Calculations on a neutral aluminum monovacancy (VAl) (next to 3 As and 1 P) in ordered In₀.₅Al₀.₅P₀.₇₅As₀.₂₅ [R3m] (32-atom cell) with DFT (r2SCAN) yield a calculated largest gap near EF of 0.838 eV and a calculated E_LUMO − E_HOMO of 0.000 eV.